First-principles data

Q: What does HISS give for a (001)-oriented surface of orthorhombic Ti$_2$BN (Cmcm, No. 63) (7.5-Å-thick slab) (remark: doubtful: it includes the strain energy of another functional's geometry)?
A: The surface energy is 3.17 J/m2.

Q: What does HSE06 give for a (11$\bar{2}$0)-oriented surface of rhombohedral LiSnS$_2$ (R$\bar{3}$m, No. 166) (9.4-Å-thick slab) (remark: doubtful: it includes the strain energy of another functional's geometry)?
A: The surface energy is 0.02 J/m2.

Q: What does r2SCAN give for a (010)-oriented surface of monoclinic LaRhGe (C2/m, No. 12) (8.8-Å-thick slab)?
A: The surface energy is 1.40 J/m2.

Q: What does BEEF-vdW give for a (10$\bar{1}$1)-oriented surface of rhombohedral Ir$_3$Cu$_2$ (R$\bar{3}$m, No. 166) (9.2-Å-thick slab) (remark: doubtful: it includes the strain energy of another functional's geometry)?
A: The surface energy is 2.39 J/m2.

Task: estimate the PBEsol result for a (001)-oriented surface of tetragonal Ti$_4$MoC$_4$ (I4/m, No. 87) (8.6-Å-thick slab).
Answer: surface energy 1.87 J/m2

Q: What does r2SCAN give for the (0001) surface of Nb3N2 (R-3c) (10.3 Å film)?
A: The surface energy is 2.61 J/m2.

Q: What does mBEEF give for a (100)-oriented surface of tetragonal Cu$_2$P (P4/nmm, No. 129) (10.9-Å-thick slab) (remark: doubtful: it includes the strain energy of another functional's geometry)?
A: The surface energy is 0.65 J/m2.

Task: estimate the HSE06 result for a (001)-oriented surface of monoclinic VNiGe (P2$_1$/m, No. 11) (6.7-Å-thick slab) (remark: doubtful: it includes the strain energy of another functional's geometry).
Answer: surface energy 1.84 J/m2

Q: What does HSE06 give for a (010)-oriented surface of orthorhombic Sc$_2$TiRu$_3$Si$_3$ (Amm2, No. 38) (5.8-Å-thick slab) (remark: doubtful: it includes the strain energy of another functional's geometry)?
A: The surface energy is 2.42 J/m2.

Q: What does PET-OMAD-S (machine-learned potential) give for a (001)-oriented surface of orthorhombic CaGaAl$_2$ (Pnma, No. 62) (5.6-Å-thick slab)?
A: The surface energy is 0.82 J/m2.

Q: What does r2SCAN give for the (010) surface of BiSO3F (P21/m) (10.6 Å film)?
A: The surface energy is 0.32 J/m2.

Q: What does PET-OMAD-S (machine-learned potential) give for a (100)-oriented surface of tetragonal Zr$_2$WGe$_2$ (P4/mbm, No. 127) (10.2-Å-thick slab)?
A: The surface energy is 2.30 J/m2.